{"formula": "zinc blende Si0.5Ge0.5", "sg": "F-43m", "case": "germanium-site oxygen, 1 in 16", "xc": "GGA-PBE", "mean distance from the doped site to its 4 nearest neighbours [Å]": 2.378, "change in volume per atom [%]": -3.075}
{"formula": "ordered Sn0.2Si0.8C", "sg": "R3m", "case": "silicon-site gallium (site 2 of 4), 1 in 12", "xc": "GGA-PBE", "remark": "doubtful", "mean distance from the doped site to its 4 nearest neighbours [Å]": 2.072}
{"formula": "Ge3C", "sg": "P-4m2", "case": "Ga substituting for Ge (site 2 of 4), 16.7% Ga", "xc": "GGA-PBEsol", "remark": "doubtful", "mean distance from the doped site to its 4 nearest neighbours [Å]": 2.100, "change in volume per atom [%]": 0.236}
{"formula": "Cl1 Cu1 Ga1 P1", "sg": "I212121", "case": "gallium-site silicon, 25% Si", "xc": "GGA-PBE", "mean distance from the doped site to its 4 nearest neighbours [Å]": 2.173, "change in volume per atom [%]": 6.604}
{"formula": "C2 Mo1 Si1", "sg": "P3m1", "case": "silicon-site gallium (site 1 of 2), 25% Ga", "xc": "r2SCAN meta-GGA", "remark": "doubtful", "mean distance from the doped site to its 4 nearest neighbours [Å]": 1.994}
{"formula": "famatinite Cu3SbS4", "case": "copper-site zinc (site 2 of 2), 16.7% Zn", "xc": "r2SCAN meta-GGA", "remark": "doubtful", "mean distance from the doped site to its 4 nearest neighbours [Å]": 2.351}
{"formula": "Cd2 S3 Se1 Zn2", "sg": "P3m1", "case": "cadmium-site gold (next to 1 S and 3 Se), 1 in 8", "xc": "GGA-PBEsol", "remark": "doubtful", "mean distance from the doped site to its 4 nearest neighbours [Å]": 2.523}
{"formula": "Cu2ZnSnS4", "sg": "I-4", "case": "Ga substituting for Zn, 1 in 4", "xc": "GGA-PBEsol", "remark": "doubtful", "mean distance from the doped site to its 4 nearest neighbours [Å]": 2.317}
{"formula": "ordered Sc0.25In0.75N", "sg": "Pm", "case": "nitrogen-site carbon (site 3 of 4), 12.5% C", "xc": "r2SCAN meta-GGA", "remark": "doubtful: the cells may be in different spin or electronic states, so their differences needn't come from the stated change", "mean distance from the doped site to its 4 nearest neighbours [Å]": 2.180}
{"formula": "CaAl2Si2", "sg": "P-3m1", "case": "Ga substituting for Si, 16.7% Ga", "xc": "GGA-PBEsol", "remark": "doubtful", "mean distance from the doped site to its 4 nearest neighbours [Å]": 2.572}
{"formula": "TiSiO4", "sg": "F-43m", "case": "Sb substituting for Si, 1 in 4", "xc": "GGA-PBEsol", "mean distance from the doped site to its 4 nearest neighbours [Å]": 1.972, "change in volume per atom [%]": -2.599}
{"formula": "lithium strontium indium phosphide (LiSrIn3P4)", "sg": "P-43m", "case": "indium-site cadmium, 16.7% Cd", "xc": "GGA-PBEsol", "mean distance from the doped site to its 4 nearest neighbours [Å]": 2.608, "change in volume per atom [%]": 0.014}
{"formula": "magnesium tin oxide (MgSnO2)", "sg": "Pm", "case": "tin-site aluminum (site 2 of 3), 1 in 6", "xc": "r²SCAN+D3(BJ)", "mean distance from the doped site to its 4 nearest neighbours [Å]": 1.858, "change in volume per atom [%]": -12.23}
{"formula": "ordered Ge0.125Si0.875C", "sg": "P3m1", "case": "silicon-site gallium (site 6 of 7), 4.76% Ga", "xc": "GGA-PBE", "remark": "doubtful", "mean distance from the doped site to its 4 nearest neighbours [Å]": 2.038}
{"formula": "C3 Ge1 Si4", "sg": "P-43m", "case": "silicon-site gallium, 12.5% Ga", "xc": "GGA-PBE", "remark": "doubtful", "mean distance from the doped site to its 4 nearest neighbours [Å]": 2.147}
{"formula": "ordered InAs0.8Sb0.2", "sg": "I-4m2", "case": "indium-site tin (site 1 of 3), 20% Sn", "xc": "GGA-PBEsol", "remark": "doubtful: the k-mesh, or the interpolation on it, may be too coarse", "mean distance from the doped site to its 4 nearest neighbours [Å]": 2.664}
{"formula": "Ge3Si2C", "sg": "P3m1", "case": "Ga substituting for Si (site 1 of 2), 1 in 8", "xc": "GGA-PBE", "remark": "doubtful", "mean distance from the doped site to its 4 nearest neighbours [Å]": 2.358}
{"formula": "HfSiC2", "sg": "P3m1", "case": "Ga substituting for Si (site 2 of 2), 1 in 8", "xc": "GGA-PBEsol", "remark": "doubtful", "mean distance from the doped site to its 4 nearest neighbours [Å]": 2.092}
{"formula": "lanthanum iron oxide (La3FeO6)", "sg": "R3", "case": "oxygen-site phosphorus (next to 1 Fe and 3 La), 1 in 18", "xc": "GGA-PBEsol", "mean distance from the doped site to its 4 nearest neighbours [Å]": 2.776, "change in volume per atom [%]": 6.415}
{"formula": "CuAu-type In0.5Ga0.5As", "case": "arsenic-site germanium, 25% Ge", "xc": "GGA-PBE", "mean distance from the doped site to its 4 nearest neighbours [Å]": 2.587, "change in volume per atom [%]": 0.183}
{"formula": "C8 Nb1 Si7", "sg": "P3m1", "case": "silicon-site gallium (site 6 of 7), 4.76% Ga", "xc": "DFT-LDA", "remark": "doubtful", "mean distance from the doped site to its 4 nearest neighbours [Å]": 2.017}